## fcc zirconium, (110) facet, 14.2 Å film
PBEsol+SOC results
surface energy per unit area: 1.83 J m⁻²
observed: Zr (α (hcp), P63/mmc): mean surface energy = 1.9 J/m²

## Zr3Ni4Sb2As2 [Fmm2], neutral As vacancy, 33-atom cell, from the pure elements
PBEsol results
E_form: 5.04 eV